Simulation summary

cubic Ir2 La1 (100) in #227, outermost layer a half-occupied layer of Ir, subsurface La
functional: r²SCAN
surface energy σ: 1.8 J/m^2

WS$_{1.25}$Se$_{0.75}$ in #194, random alloy
functional: r2SCAN+rVV10
formation energy: -0.8 eV per atom

orthorhombic Ru5 Sc6 Si1 (100) in #65, outermost layer Ru5 Sc6 Si1, subsurface Ru5 Sc6 Si1
functional: r²SCAN
surface energy σ: 1.9 J/m^2

triclinic C$_{9}$H$_{21}$P in #2, H vacancy, Wyckoff position 2i (0.21, 0.45, 0.49), chemical potentials set by the decomposition products
functional: r2SCAN+rVV10 with HSE06 band edges
charge-state +1 formation energy (E$_{F}$ at the VB maximum): 0.76 eV
charge-state 0 formation energy (E$_{F}$ at the VB maximum): 1.50 eV
charge-state -1 formation energy (E$_{F}$ at the VB maximum): 5.38 eV

Ag2ZnSiS4 in Pc, Si on Zn's site
functional: r2SCAN with HSE06 band edges
remark: further charges may be stable
(0/2+) defect level above the top of the valence band: 1.44 eV
(0/2+) defect level below the bottom of the conduction band: 1.52 eV

monoclinic titanium(IV) carbonate (010) in #14, outermost layer 2 O, subsurface C, from the bulk band edges
functional: HSE06
EA: 6.1 eV

Y4MgZn3 in Pmmm, (001) surface, ending in YZn over Y
functional: r²SCAN
work function: 3.6 eV

SrBr2 in Pnma, (100) surface, ending in Br over Br and Sr, from the bulk band edges
functional: HSE06
EA: 1.8 eV